[r2SCAN] AlHf4O2Zn [#187]: density of states within about 0.2 eV of the Fermi level = 0.683 states/eV per atom
[PBEsol] GaIn2N6Sc3 [#10]: mean electron mass = 0.23 electron masses
[r2SCAN] BrCa4ClP2 [#10]: calculated band gap = 1.9 eV
[Stillinger-Weber (force field)] Hg2S3Se2Zn3 [#160]: elastic constant C44 = 22.10 GPa, Poisson's ratio (Hill average) = 0.347, longitudinal speed of sound in a polycrystal = 4.201 km/s, transverse speed of sound in a polycrystal = 2.034 km/s, elastic Debye temperature = 239.8 K
[HISS] Ti2MnIr2CuGa2 [P-4m2]: calculated band gap = 0.0 eV
[SevenNet-0 (machine-learned potential)] BiInO2Sc [#107] (remark: doubtful: the cell and its end members may not have kept one structure): energy of mixing from Sc2BiO2 and In2BiO2 in the I4/mmm structure = -58.16 meV/atom
[r2SCAN+D3(BJ)-ATM] RhVZn [#129], biaxially strained by -2% in the (001) plane: energy relative to the unstrained cell = 9.151 meV/atom, mean in-plane stress, positive in tension = -5.457 GPa
[PET-OMat-S (machine-learned potential)] Ca3La3Pd2PtRh3 [#5]: energy of formation = -0.7 eV per atom
[r2SCAN] GeNbSi3W [#8]: volume = 14 Å³ per atom
[PET-OMat-S (machine-learned potential)] CdPd5 [#65]: bulk modulus = 142 GPa
[r2SCAN] AlCuPdRh [#216], under biaxial strain of +3% in the (111) plane, other dimensions fixed: density of states within about 0.2 eV of the Fermi level = 0.266 states/eV per atom, mean Fermi velocity = 6.585 10⁵ m/s, energy relative to the unstrained cell = 31.21 meV/atom, mean in-plane stress, positive in tension = 11.62 GPa
[rVV10] Zn2Cl3Br [Pmm2]: lowest optical phonon at the zone centre (negative if imaginary) = 37.04 cm⁻¹
[MS1] SeTe2Y3 [#164]: volume = 27 Å³ per atom
[r2SCANh] RbHgBiCl6 [P312]: calculated band gap = 4.0 eV
[PET-MAD-S 1.6 (machine-learned potential)] As3Ba [#14]: volume = 29 Å³ per atom
[HSE06] BaBi4Cs4Sr3 [#121], under biaxial strain of +1.6% in the (001) plane, other dimensions fixed: lowest optical phonon at the zone centre (negative if imaginary) = 21.49 cm⁻¹
[r2SCAN+rVV10] Al2Au2SeTe3 [#156] (remark: doubtful: it relaxed to a cell whose proportions differ from the given one's by over 8%): density of states within about 0.2 eV of the Fermi level = 0.348 states/eV per atom
[RS-DDH+SOC] Hf3Pt2SSe9 [P3m1]: calculated smallest direct gap = 1.385 eV
[HSE06] dicobalt carbide [#58], -2.4% [100] uniaxial strain: lowest optical phonon at the zone centre (negative if imaginary) = 145.6 cm⁻¹
[r2SCAN] CoRh7 [#225] (remark: not the ground state): density of states within about 0.2 eV of the Fermi level = 1.031 states/eV per atom, spin polarisation near the Fermi level = -9.26 %, largest spin moment on one atom = 2.331 μB
[MACE-MPA-0+D3(BJ) (machine-learned potential)] F3Na3O3Te [#146], at 3 GPa: volume = 13 Å³ per atom
[PBEsol+SOC] InMg2NaS3Se [#8] (remark: doubtful: it includes the strain energy of another functional's geometry): energy of formation = -1.1 eV per atom
[MS2] NiRu2 [#164], under biaxial strain of +2.4% in the (0001) plane, other dimensions fixed: density of states within about 0.2 eV of the Fermi level = 1.435 states/eV per atom, mean Fermi velocity = 3.531 10⁵ m/s, energy relative to the unstrained cell = 30.82 meV/atom, mean in-plane stress, positive in tension = 15.42 GPa
[SevenNet-0+D3(BJ) (machine-learned potential)] F6NO2Ru [#65], at 3 GPa: lowest optical phonon at the zone centre (negative if imaginary) = -44.06 cm⁻¹